* ReTiV2S8 [Pmm2], Pmm2 configuration, 57% heteroatomic pairs: BEEF-vdW magnetization M 0.10 μ_B/atom